Computed values

r2SCAN molecular dynamics gives the recoil ejection of O from the surface of Si0.5Ge0.5(100)-(2×1), with one H on each dimer atom, then modified (added O: 6.5 per nm²) (kick along the outward normal to the O atom, which has 1 O-Ge and 1 O-Si bonds to the surface and lies 1.23 Å below the highest atom, 1.22 nm² cell at 0 K, one trajectory after a recoil of 11.4 eV) a magnetic moment from the spin density inside the O's atomic spheres at a simulation time of 66.72 fs of 1.39 μ_B and a magnetic moment from the spin density inside the O's atomic spheres at a simulation time of 98.32 fs of 1.48 μ_B. HSE06-D3(BJ)//r2SCAN+rVV10 predicts that the reaction Ca(py)* + 2 F* → Ca vacancy + CaF2(py)(g) (py = pyridine) at a top Ca atom (originally bonded to 7 F) on CaF2(111) slab (1.52 nm² cell) (remark: not checked against measurements) has a desorption energy (E_des) of the etch product of 6.08 eV. HSE06 on r2SCAN geometries predicts that an extra Pt atom in hydrogenated amorphous silicon carbonitride (SiCN:H) with 39% H (charge -1, Fermi level at mid-gap, mean over cells' lowest sites) (remark: not checked against measurements; the glass is a bond-switching model) has an E_sol (ref. free Pt atom) of -3.09 eV. r2SCAN meta-GGA predicts that cleavage fracture on a (111) plane decorated with Nb_Co substitutional defects in CoSi2 (space group Fm-3m, No. 225) (fluorite-type structure, 2.05 Nb per nm² or 1 per 4 primitive cells of the plane, neutral cell, cut between atomic planes 1.53 Å apart, with Si outermost on both sides) has a traction at a rigid opening displacement of 0.25 Å of 25.3 GPa, a traction at a rigid opening displacement of 0.45 Å of 29.0 GPa, a traction at a rigid opening displacement of 0.65 Å of 26.3 GPa, a traction at a rigid opening displacement of 0.9 Å of 19.8 GPa, a traction at a rigid opening displacement of 1.4 Å of 8.59 GPa and a traction at a rigid opening displacement of 2.2 Å of 2.45 GPa. r2SCAN+rVV10 predicts that a loss peak (mostly the symmetric stretch of H bonded to Mo and Si; the higher in wavenumber of 2 such) in the infrared difference spectrum (after less before, reacting groups only, field normal to the surface, 20 cm-1 line width) of the step SiH2Cl* → SiH2* + Cl* (earlier: SiH2Cl2 dissociates at its bond to Cl) on adsorbate-free Mo(110) (1.1 nm² cell) (remark: not checked against measurements; the product may have lower forms) has an IR band strength lost per cell, taken as that of one line with the same peak amplitude of 30 km/mol. transition-state theory on r2SCAN+rVV10 with PBEsol's prefactor predicts that a single Co adatom on Ta(110) with Co in a quarter of its top layer (remark: not checked against measurements; it's partly embedded in the top layer; functionals disagree on its spin; the slab's magnetism may be an artefact; the added element's arrangement is assumed) has a hopping rate per path in the easiest direction at 25 °C of 0.00019 s⁻¹, a hopping rate per path in the easiest direction at 100 °C of 0.38 s⁻¹, a hopping rate per path in the easiest direction at 250 °C of 2300 s⁻¹ and a hopping rate per path in the easiest direction at 400 °C of 280000 s⁻¹. HSE06 on r2SCAN geometries predicts that an O atom (bonded to 1 In and 3 Zn; 2.88 Å from the defect) at an O vacancy holding one H (charge -1; as H on metal; the missing O was bonded to 2 In and 2 Zn; nearest metals Zn at 1.8 Å, In at 2.3 Å, In at 2.4 Å, Zn at 2.7 Å and Zn at 3.6 Å) in amorphous InZnO_x (In/Zn = 1/5) (remark: such values missed their lab check; a learned potential made the glass; it may ionize in a larger cell; metals trap two of the electrons, and in HSE06 such forms are almost never as stable as charge +1) has a ¹⁷O QCC (C_Q) of 1.92 MHz. RPBE//rev-vdW-DF2 predicts that adsorbed Si3H8 on CoSi(100) (mixed Co/Si termination, CH2CHCH2 precoverage 3.4 nm⁻²) (1.17 nm² cell) (remark: the same calculation in rev-vdW-DF2 missed its lab check on clean surfaces; the layer rearranges into a higher form than its reference, and a lower one may exist; it may split as it lands; an adsorbate has partly split; an adsorbed state may be short-lived) has a ΔΔE_ads vs. clean surface (positive = weaker binding) of 2.45 eV. HSE06 on r2SCAN+rVV10 geometries gives anion-substituted WZ Zn0.67Mg0.33O ([Se] = 2.08% of anions) (stress-free, one quasi-random Zn32Mg16O47Se cell, uniform polarization reversal through the layered hexagonal structure) a calculated bandgap (at the transition state) of 2.81 eV. r2SCAN+rVV10 predicts that a surface O atom (bonded to 3 Hf, and to Zr of the adsorbate; 0.6 Å below the adsorbate-free surface's top heavy atom) beside the adsorbed product of the step ZrCp(NMe2)3 → Zr(C5H5)(NMe2)2* + NMe2* on bare, unpassivated (-111) surface of the monoclinic polymorph of HfO2 (coverage 0.76 per nm²) (remark: the product may have lower forms) has a smallest bonded O–Hf distance of 2.14 Å, an O-Hf bond length (max) of 2.37 Å and a length of the O-Zr bond to the adsorbed species of 2.29 Å. PBE0-D3(BJ)//ωB97X-D3(BJ) predicts that the gas-phase ligand exchange Rh(Me-amd)(CO)2 + AlCl3 → RhCl(CO)2 + Al(Me-amd)Cl2 (Me-amd: N,N'-dimethylacetamidinate) (remark: not checked against measurements) has a 298 K enthalpy of the transition structure for elementary step 2 of 2 on the singlet PES relative to infinitely separated reactants of -113.2 kJ/mol. LDA on r2SCAN+rVV10 geometries gives a vacuum-separated HfO2 (111) slab containing 6 cation layers and constructed from the monoclinic structure (space group P21/c) (bare, doped with 1 Si for Hf per 49 Å² cell, dopants in the outermost cation layer) (remark: the same calculation in r2SCAN+rVV10 missed its lab check) a ΔE_seg of Si from the film centre (favourable if < 0) of -1.616 eV per Si. PBE0-D3(BJ)/SMD//B3LYP-D4 predicts that the water-phase oxidation of Ge-H in the germanium model cluster Ge(GeH3)3-H by H2O2 with HCl (3 further explicit waters, etchant at 1 mol/L, its parts already together, one-step oxidation) (remark: this method missed its lab check; the change with temperature is unreliable; ωB97M-V's barriers for Ge and SiGe are far above those from measured etch rates) has a decadic logarithm of the Eyring–Polanyi rate per bond in s⁻¹ at 80 °C with the pre-formed etchant complex at 1 mol dm⁻³ of -3.7. rev-vdW-DF2 predicts that the surface step [AlH(Me-amd)]_ads → [AlH]_ads + [Me-amd]_ads on the Al/Ru-terminated (110) facet of RuAl (Me-amd: N,N'-dimethylacetamidinate) (remark: this method puts whole depositions too far uphill) has a ΔE of reaction with adsorbates at infinite separation of 0.62 eV. r2SCAN meta-GGA predicts that an O atom (neighbours Zn at 1.98 Å (which has 4 O), Zn at 1.99 Å (4 O), Zn at 2.01 Å (4 O), In at 2.18 Å (3 O); 1.54 Å from the defect) at an O vacancy (charge 0; the missing O was bonded to 1 In, 1 Ga and 2 Zn; nearest metals In at 1.6 Å, Ga at 1.9 Å, Zn at 2.1 Å, Zn at 2.1 Å and Zn at 3.5 Å) in amorphous In-Ga-Zn oxide (In:Ga:Zn = 1:3:6) (remark: such values missed their lab check; a learned potential made the glass; the sign means little, as η is near 1) has a ¹⁷O QCC (C_Q) of 1.85 MHz and an asymmetry η_Q of the quadrupole coupling tensor of 0.91. HISS gives a V_O carrying 2 extra F atoms near the amorphous Al2O3/orthorhombic Hf0.5Zr0.5O2(100) interface (0.0 Å into the amorphous Al2O3 from interface 1) (remark: one site in one model; includes a wider rearrangement of the stack; not checked against measurements) a passivation energy gain relative to 2 free F atoms (positive = bound), for charge +1 both with and without the added atoms of 8.52 eV.